Calculated properties

* Ca2PtGaO6 [R-3], at 16 GPa: r2SCAN-L calculated band gap 0.00 eV
* C2 N4 Nb3 V3 [P3m1]: r2SCAN+SOC calculated band gap 0.00 eV
* CaLiLuIn [F-43m]: PBEsol volume 25.2 Å³ per atom
* SiO2 (silica) [P6322], [11-20]–[1-100] shear strain: +3.38%: HSE06 calculated band gap 7.27 eV [expt.: unstrained SiO2 (amorphous): band gap = 9.3 eV (photoconductivity)]
* Ir1 Ru1 Si2 Sr1 [I-4m2]: r2SCAN resistivity at 300 K 21.6 μΩ cm
* As4 Au1 In4 Sb1 [Imm2]: MACE-MPA-0 (machine-learned potential) bulk modulus 52 GPa
* Fe2 Ga1 Mo1 N1 [P4/mmm]: LDA net moment 0.69 μB per atom
* Ag2 In1 Zn1 [R3m]: PBEsol lowest optical phonon at the zone centre (negative if imaginary) 75.92 cm⁻¹, resistivity from phonons at 300 K (in the basal plane) 8.002 μΩ cm, resistivity from phonons at 300 K (along c) 9.945 μΩ cm, electron-phonon coupling constant λ 0.437, electrons' mean free path at 300 K 12.08 nm
* Al1 Pt2 Si1 Sr1 [I-4m2], cell parameters taken from SrPt2GaAl: HSE03 density of states within about 0.2 eV of the Fermi level 0.444 states/eV per atom
* Cu1 Rh1 Te4 [P2/m]: PBEsol+SOC density of states within about 0.2 eV of the Fermi level 0.400 states/eV per atom
* Ge2 Pb1 [Imm2]: r2SCAN density of states within about 0.2 eV of the Fermi level 0.107 states/eV per atom
* Se1 Te1 Ti3 [Cmcm]: rMS-RPBEl (remark: doubtful: it includes the strain energy of another functional's geometry) energy of formation -0.73 eV per atom
* I1 Li1 Ni2 O6 [R3]: PBEsol shear modulus (Hill average) 58.10 GPa, Young's modulus (Hill average) 152.1 GPa, elastic constant C11 235.5 GPa, elastic constant C12 105.2 GPa, elastic constant C13 83.23 GPa
* W2C (ditungsten carbide) [R-3m]: PBEsol lowest optical phonon at the zone centre (negative if imaginary) 120.8 cm⁻¹, resistivity from phonons at 300 K (in the basal plane) 10.55 μΩ cm, resistivity from phonons at 300 K (along c) 15.76 μΩ cm, electron-phonon coupling constant λ 0.460, electrons' mean free path at 300 K 7.318 nm [expt.: W2C (L'3 type, hexagonal, P63/mmc): resistivity = 80 μΩ cm; W2C (phase not stated): resistivity = 80 μΩ cm (approximate)]
* Co6 Ta1 Ti1 [P4/mmm]: PBEsol lowest optical phonon at the zone centre (negative if imaginary) 146.2 cm⁻¹, resistivity from phonons at 300 K (in the basal plane) 14.08 μΩ cm, resistivity from phonons at 300 K (along c) 15.38 μΩ cm, electron-phonon coupling constant λ 0.258, electrons' mean free path at 300 K 6.636 nm
* Cu2 Ni1 Pt1 [Pmmm]: vdW-DF-C09 mean Fermi velocity 2.488 10⁵ m/s
* In6 P5 Sb1 [P3m1]: GFN1-xTB (tight binding) volume 27.7 Å³ per atom
* Ga1 La1 Pd1 Sn1 [R3m], cell parameters taken from LaPdGaAl: PBEsol resistivity from phonons at 300 K (in the basal plane) 29.31 μΩ cm, resistivity from phonons at 300 K (along c) 50.08 μΩ cm, electron-phonon coupling constant λ 0.506, electrons' mean free path at 300 K 4.705 nm
* Cu1 Ga4 In1 S8 [P-42m]: r2SCAN volume 21.4 Å³ per atom
* TiTa2Ru5Al2 [P4/mmm]: PBEsol resistivity at 300 K 12.9 μΩ cm
* Ag1 S1 Se1 Y1 [Cmm2]: GW (G0W0@PBEsol) calculated smallest direct gap 1.705 eV
* Hg1 Mn3 Te4 [R3m]: HSE06 (remark: not the ground state) calculated band gap 1.02 eV
* Al1 Ta1 [P-6m2]: optB88-vdW density of states within about 0.2 eV of the Fermi level 0.504 states/eV per atom, mean Fermi velocity 5.762 10⁵ m/s
* K1 Rh1 Se2 [R-3m]: PBEsol elastic constant C13 35.95 GPa, elastic constant C33 67.37 GPa, elastic constant C44 28.66 GPa, Poisson's ratio (Hill average) 0.276, longitudinal speed of sound in a polycrystal 4.203 km/s, transverse speed of sound in a polycrystal 2.339 km/s